DFT results

According to PET-MAD-S 1.6+D3(BJ) (machine-learned potential), hexagonal ordered RbCd₀.₅Zn₀.₅Sb (space group P6̄m2, #187) has a bulk modulus of 27 GPa.